Crystal; System; Theory; Remark; Result
reaction NbCl₅(AsH₃)(g) + e⁻ → NbCl₅⁻(g) + AsH₃⁺(g) + e⁻; -; B2GP-PLYP-D3(BJ)//ωB97X-D3(BJ); not checked against measurements; thermochemical onset at 0 K 7.17 eV
gaseous Al(iBu)2; name: diisobutylaluminium; r2SCAN-D4//ωB97X-D3(BJ); not checked against measurements; "IP_vert 6.64 eV; vertical electron affinity 0.50 eV; adiabatic electron affinity (AEA) 0.94 eV; anion VDE 1.18 eV"
4H-SiC(0001), with one H on each top Si atom; etch step (*C)3SiH + H2O(g) + H2O(g) → (*C)3Si(OH) + H2(g) + H2O(g) (H2O replacing H, with a second H2O as the proton's relay), 0.98 nm² cell; r2SCAN+rVV10; on the hexagonally stacked one of this polytype's two terraces; "E_HOMO − E_vac of the slab (after the step, any gaseous product desorbed) -6.02 eV; E_LUMO − E_vac of the slab (after the step, any gaseous product desorbed) -3.20 eV; post-reaction outward dipole of the simulation cell minus that of the pre-reaction surface (any gas-phase product excluded) 0.06 e Å"
hydroxylated α-Al2O3(0001), with 15.3 bridging OH per nm²; "band of the O-H stretch of OH bonded to two Al (the higher in wavenumber of 2 such; 3 modes per cell) at the reacting site before the step O-H* + SiMe3Cl → O-SiMe3* + HCl, 1.4 nm² cell"; r2SCAN+rVV10; such values missed their lab check in r2SCAN+rVV10; "ω_harm (intensity-weighted mean) 3865 cm^-1; 0→1 transition wavenumber (Morse oscillator estimate) 3678 cm^-1; harmonic vibrational frequency upon H-to-D isotopic substitution 2813 cm^-1"
gaseous HfCl3(NH2)⁻; doublet, anion of: amidotrichlorohafnium; ωB97X-D3(BJ); -; "ZPVE 0.748 eV; harmonic wavenumber of the lowest-frequency vibration 52 cm^-1; highest ν_harm 3676 cm^-1"
GaN(0001) with H background coverage around the reaction site; "reaction NH3(g) + CH3* → NH2* + CH4(g) (exchange with a surface group; the molecule's H atom bonds to the surface group's C atom, and the rest of the molecule stays on the surface) at a surface B atom next to Ga, three-quarters of the surface atoms H-terminated, an adjacent Ga among them, A = 1.05 nm² per cell"; transition-state theory on HSE06-D3(BJ)//r2SCAN+rVV10; not checked against measurements; "log10 of the number of barrier crossings per second per free site from the gas at 1 Torr, 700 °C 1.9; log10 of the number of barrier crossings per second per free site from the gas at 1 Torr, 900 °C 2.1; log10 of the number of barrier crossings per second per free site from the gas at 1 Torr, 1100 °C 2.3; log k (base 10, s⁻¹) referenced to the adsorbed state, T = 700 °C 3.2; log k (base 10, s⁻¹) referenced to the adsorbed state, T = 900 °C 4.9; log k (base 10, s⁻¹) referenced to the adsorbed state, T = 1100 °C 6.1"
the gas-phase reaction Hf(NMe2)4 → HfH(NMe2)3 + MeN=CH2; -; PBE0-D3(BJ); not checked against measurements; "298 K reaction enthalpy 198.2 kJ mol⁻¹; reaction entropy at 298 K and 1 bar 159 J/(mol K)"
CH₃N* → CH₂N* + H* on C49 TiSi₂(021) (Si-terminated, a < c < b setting); -; r2SCAN+rVV10//rev-vdW-DF2; the same calculation in rev-vdW-DF2 missed its lab check; forward activation barrier from the adsorbed reactant 0.95 eV
gaseous Ca(OH); name: hydroxocalcium; B2GP-PLYP-D3(BJ)//ωB97X-D3(BJ); not checked against measurements; "IP_vert 5.57 eV; adiabatic ionization energy (AIE) 5.53 eV; vertical electron affinity 0.72 eV; adiabatic electron affinity (AEA) 0.77 eV; anion VDE 0.77 eV"
gaseous Cr(CO)6; name: hexacarbonylchromium; ωB97M-V//ωB97X-D3(BJ); not checked against measurements; "adiabatic electron affinity (AEA) 0.30 eV; anion VDE 1.47 eV"
H interstitial at the coincidence-site interface between Si-terminated NiSi₂(111) and Ta-terminated WC-type TaN(0001); one solute per 0.88 nm² of interface, lattice-matched at 7:12 surface cells with a 10.9° twist, mismatch strain of -1% and -1% taken up by TaN; RPBE; "the same calculation in r2SCAN missed its lab check; an idealized interface, with no sites tried inside the TaN; the conductor would break within itself first"; change in Griffith work of interfacial separation per solute atom (Rice-Wang, negative if embrittling), solute on the NiSi₂ fracture surface -0.10 eV
alpha-cristobalite SiO₂ (101) surface carrying 4.9 × 10¹⁴ single silanols/cm²; "band of the Si-O stretch of O bonded to two Si (mixed with the O-Si stretch of SiH3 bonded to O; one mode per cell) at the reacting site after the step O-H* + SiH3(NiPr2) → O-SiH3* + HNiPr2, 1.6 nm² per periodic cell"; PBEsol; the product may have lower forms; d_avg of the bonds involved in the stretching mode 1.613 Å